First-principles data

With r2SCAN meta-GGA, we obtain for Co2NiSi6 (C2/c) an average DOS within approximately ±0.4 eV of the Fermi level of 0.217 states/eV per atom. With DFT (PBE), we obtain for ZrTiO4 (P21/m) (at 15 GPa) a CBM effective mass of 1.81 mₑ. Calculations on CeCu₂Ge₂ (I4/mmm) with PET-OMat-S (machine-learned potential) yield a cell volume per atom of 17.6 A^3/atom. With Stillinger-Weber (force field), we obtain for Cd3SSeTe (P3m1) a shear modulus (VRH average) of 27.52 GPa, a Young's modulus (Voigt–Reuss–Hill average) of 69.77 GPa, an elastic tensor component C11 of 86.00 GPa, an elastic tensor component C12 of 31.09 GPa, an elastic tensor component C13 of 30.03 GPa and an elastic tensor component C33 of 96.76 GPa.